Simulation summary

sinoite (disilicon dinitride oxide), B$_{\mathrm{Si}}$, charge +1, spin 1, about C1 symmetry, nucleus: O with 2 Si at 1.61 to 1.65 Å, 2.68 Å from the atom with the most spin / r2SCAN on HSE06 geometries / e²qQ/h for ¹⁷O: -5.00 MHz / Voronoi spin population of the atom: 0.029 electrons
a-Al$_2$O$_3$ (7.2 OH/nm²), surface Al atom (bonded to 5 O, and to N of the adsorbate; 1.9 Å below the adsorbate-free surface's top heavy atom) beside intact adsorbed imidazole, adsorbate coverage of 0.90 per nm² / r2SCAN ΔSCF on r2SCAN+rVV10 geometries (remark: one small patch, and a learned potential made the glass; the surface is metastable, as it has a lower form; its calibration, in a metal, may not carry over) / Al 2p3/2 binding energy (referenced to the vacuum level of the adsorbate-free surface, calibrated to one measured line): 79.66 eV